Compound & Symmetry & Functional & Result \\
\hline
Nb$_4$Ru$_5$Ir & P$\bar{1}$, no. 2 & r2SCAN meta-GGA & Bader partial charge averaged over Nb sites 1.27 e; Bader partial charge averaged over Ru sites -0.77 e; Bader partial charge averaged over Ir sites -1.23 e \\
Ti6MnAs2 & P-62m & r2SCAN meta-GGA & Bader partial charge averaged over Ti sites 1.01 e; Bader partial charge averaged over Mn sites -2.24 e; Bader partial charge averaged over As sites -1.92 e \\
Ca3Ni4Ga7 & C2/m & r2SCAN meta-GGA & Bader partial charge averaged over Ca sites 1.34 e; Bader partial charge averaged over Ni sites -0.69 e; Bader partial charge averaged over Ga sites -0.18 e \\
Nb3V & Fm-3m & r2SCAN meta-GGA & Bader partial charge averaged over Nb sites -0.09 e; Bader partial charge averaged over V sites 0.26 e \\
Ba$_2$SrB$_{18}$ & P4/mmm, no. 123 & r2SCAN meta-GGA & Bader partial charge averaged over Ba sites 1.43 e; Bader partial charge averaged over Sr sites 1.55 e; Bader partial charge averaged over B sites -0.25 e \\
Ca$_4$Sn$_5$Ge$_2$ & P2/m, no. 10 & r2SCAN meta-GGA & Bader partial charge averaged over Ca sites 1.37 e; Bader partial charge averaged over Sn sites -0.68 e; Bader partial charge averaged over Ge sites -1.03 e \\
C6H8IN3O2 & P-1 & r2SCAN+rVV10 & Bader partial charge averaged over C sites 0.42 e; Bader partial charge averaged over H sites 0.09 e; Bader partial charge averaged over O sites -0.52 e; Bader partial charge averaged over N sites -0.76 e; Bader partial charge averaged over I sites 0.05 e \\
CdIn$_4$As$_4$Se & R3m, no. 160 & r2SCAN+rVV10 & Bader partial charge averaged over Cd sites 0.72 e; Bader partial charge averaged over In sites 0.86 e; Bader partial charge averaged over As sites -0.83 e; Bader partial charge averaged over Se sites -0.83 e \\